kyanite (Al2SiO5) (P-1) (temperature: 300) was studied in Boltzmann equation in PET-MAD, on a structure that the potential relaxed and DFT didn't, where its direction-averaged lattice thermal conductivity at 300 K from the phonon BTE with a machine-learning interatomic potential equals 21.21 W/(m·K), its lattice contribution to the thermal conductivity at 300 K, maximum over all directions (Boltzmann transport, machine-learnt potential) equals 23.71 W/(m·K), its lowest directional lattice thermal conductivity at 300 K from the Boltzmann transport equation with a machine-learning interatomic potential equals 19.46 W/(m·K), its ratio of κ_L along the most conductive direction to that along the least conductive at 300 K (Boltzmann transport, ML interatomic potential) equals 1.22, its mean phonon thermal conductivity κ_ph at 300 K for isotopically pure material (Boltzmann transport, machine-learned force field) equals 21.25 W/(m·K) and its MLIP-BTE average phonon linewidth normalized by frequency at 300 K equals 0.81 %. Measurements on it find a thermal conductivity of 14.16 W/(m K) (kyanite, 293 K).

Within r2SCAN, Mn4CoPd3 (Im-3m) is found to have a B_0 of 148 GPa.

Ba2MgTaO6 (211) (Fm-3m, cubic) was studied in r2SCAN, where its electron work function equals 5.01 eV.

NaTiWCo2As3 (P3m1, trigonal) (temperature: 300) was studied in r2SCAN, where its c-axis phonon thermal conductivity κ_ph at T = 300 K (Boltzmann transport equation, r²SCAN meta-GGA) equals 1.26 W/(m·K).

The (110) surface of K2Tl2Al3Si3O12Cl (P23) was studied in r2SCAN (remark: perhaps lowered by a distortion), where its surface energy γ equals 1.04 J/m^2.

InGeTe2 (P4/mmm) was studied in r2SCAN, where its B_0 equals 48 GPa.

Within HSE06, YTaRu4Ge2 (P4/mmm, tetragonal) is found to have a calculated minimum direct band gap of 0.61 eV.

SrPbHg6Ti8O24 (10-10) (R-3, rhombohedral) was studied in r2SCAN, where its surface energy γ equals 0.99 J/m^2.

NaGeTe2 (P2/m, monoclinic) was studied in r2SCAN, where its B_0 equals 15 GPa.

Within r2SCAN, ordered Sn0.75Ge0.25Te (R3m, rhombohedral) is found to have an average volume per atom of 31.6 Å^3/atom.

K3BaMn6Ga2As8 (01-11) (P-3m1, trigonal) was studied in r2SCAN, where its electron work function equals 3.12 eV.

Within r2SCAN, Cu6Ge19O32 (001) (P2/m, monoclinic) is found to have an electron work function of 4.67 eV.

Ga3SiO6 (R-3) was studied in r2SCAN, where its net spin moment equals 0.00 Bohr magnetons per atom.

Within r2SCAN, RbTcN2 (Cmce, orthorhombic) (spin-orbit: if heavy) is found to have an electron-phonon-coupling-weighted log-average phonon energy of 24.8 meV and a r2SCAN λ⟨ω²⟩ with spin-orbit correction where applied of 481 meV².

MgNiO2 (P4/mmm, tetragonal) (temperature: 300) was studied in Boltzmann equation in PET-OMat, on a structure that the potential relaxed and DFT didn't (remark: without scattering by spins), where its lattice thermal conductivity along the b axis at 300 K from the Boltzmann transport equation with a machine-learning potential equals 33.91 W/(m·K) and its c-axis lattice thermal conductivity at 300 K from the Boltzmann transport equation with a machine-learned potential equals 30.75 W/(m·K).

CaNb2O6 (10-1) (C2/m, monoclinic) was studied in r2SCAN, where its surface energy γ equals 0.65 J/m^2.